Computed values

We ran r2SCAN+rVV10 on tetragonal Ba₂GeTe₂F₂ [P-4m2] (remark: elastically unstable) and found that its mass density is 5.28 g/cm³.
We ran r²SCAN on Sr3Rh2Zn4 [C2/m] and found that its electronic density of states at the Fermi level N(EF) is 0.46 per eV per atom.
We ran r2SCAN+U shifted to the HSE06 gap on triclinic Fe₅Nb(PO₄)₆ [P1] and found that its principal refractive index at 589 nm (57° from a) is 1.89, its refractive index at 589 nm in a direction 58° from the b axis is 1.90 and its principal refractive index at 589 nm (33° from a) is 2.01.
We ran r²SCAN on the Mössbauer hyperfine parameters of 193Ir in monoclinic La₈IrCu₂ [C2/m] and found that its chemical isomer shift of Ir relative to iridium metal is 3.80 mm/s.
When Li2FeGaO4 [P2/m] is calculated with r2SCAN+U shifted to the HSE06 gap, the refractive index in the long-wavelength limit is 1.96, the electronic dielectric constant is 3.83, the refractive index at a wavelength of 589 nm is 2.01, the zero-frequency electronic birefringence Δn(0) is 0.121, the Δn(589 nm) is 0.142 and the Abbe number is 24.
When Zr3NiIr2ZnIn2 [Amm2] is calculated with r²SCAN, the mean atomic volume is 17.8 Å³/atom.
When cubic TiFeCoSn [F-43m] is calculated with r²SCAN, the C11 is 253 GPa, the C12 is 101 GPa and the C44 is 107 GPa.
We ran r²SCAN on orthorhombic V₁₂CoAl₃ [Pmmm] and found that its electric field gradient (EFG) Vzz at cobalt nuclei is -0.93 ×10²¹ V/m², its EFG asymmetry parameter η at the Co site is 0.74, its Co quadrupolar coupling constant CQ (absolute value) is 9.46 MHz and its highest Co NQR frequency is 1.91 MHz.
We ran r²SCAN on orthorhombic NbFeNiIr [Pmmm] and found that its heat of formation is -0.32 eV/atom.
When orthorhombic chrome carbide (Cr₃C₂) [Pnma] is calculated with r²SCAN, the electronic density of states at the Fermi level N(EF) is 0.37 per eV per atom.
We ran r²SCAN on tetragonal Y₂HfIr₃ [P4/mmm] and found that its mean atomic volume is 19.1 Å³/atom.
We ran r²SCAN on cubic ScMgIr₄ [F-43m] and found that its electric field gradient (EFG) Vzz at scandium nuclei is 0.00 ×10²¹ V/m² and its electric field gradient (EFG) Vzz at magnesium nuclei is 0.00 ×10²¹ V/m².
When Ca3ScSe4 [Cmmm] is calculated with r²SCAN, the m(Sc) is 0.10 μB.
When Na2SeS [P-6m2] is calculated with r²SCAN, the band gap Eg neglecting spin-orbit coupling (r2SCAN) is 1.13 eV.
We ran r²SCAN on Au9ZnIn2 [P-1] and found that its ρλ along the worst axis is 15.4 ×10⁻¹⁶ Ω m².
When cubic Ca₆Ge₂ON [Fm-3m] is calculated with r²SCAN, the orbital-resolved DOS at EF for Ca 3d (eV⁻¹ per Ca atom) is 0.28, the orbital-resolved DOS at EF for Ge 4s (eV⁻¹ per Ge atom) is 0.005, the orbital-resolved DOS at EF for Ge 4p (eV⁻¹ per Ge atom) is 1.45, the orbital-resolved DOS at EF for O 2p (eV⁻¹ per O atom) is 0.027 and the orbital-resolved DOS at EF for N 2p (eV⁻¹ per N atom) is 0.074.
We ran r²SCAN on Cr₂GaN MAX phase and found that its ε2^inter(3 eV) is 14 and its ε2^inter(5 eV) is 10.
When tetragonal Ca₅CuIn₄ [P4/mmm] is calculated with r²SCAN, the reflectance at 450 nm is 55 %, the reflectance at 550 nm is 56 %, the reflectance at 633 nm is 64 % and the reflectance at 650 nm is 65 %.
We ran r2SCAN+rVV10 shifted to the HSE06 gap on rhombohedral CdGa₂I₆ [R3] and found that its n(E ⊥ c) at 589 nm is 2.44 and its index of refraction for c-polarized light (589 nm) is 2.34.
We ran r2SCAN+U on orthorhombic Fe₂OCl₂ [Fddd] and found that its calculated Eg^dir is 3.00 eV.
We ran r2SCAN shifted to the HSE06 gap on Li3Sr3La5O12 [Pm] and found that its principal refractive index at 589 nm (10° from a) is 1.99, its refractive index at 589 nm at 10° to the c axis is 2.01 and its RI at 589 nm (along b) is 2.03.
When Mg3Ga2 [Immm] is calculated with r²SCAN, the Ga–Ga nearest-neighbor distance is 2.54 Å and the shortest Mg–Ga distance is 2.72 Å.
We ran r²SCAN on Sr2RhPt3Ga4 [P-4m2] and found that its plasma energy is 4.04 eV, its Fermi velocity vF (rms) is 5.68 ×10⁵ m/s, its λ × ρ0 is 18.2 ×10⁻¹⁶ Ω m², its minimum unscreened plasma frequency is 3.29 eV, its plasma frequency along the direction where it is highest is 4.36 eV and its resistivity–mean free path product along the best axis is 15.1 ×10⁻¹⁶ Ω m².
When rhombohedral CaCu₃V₄O₁₂ [R-3] is calculated with r2SCAN+U, the heat of formation is -2.11 eV/atom.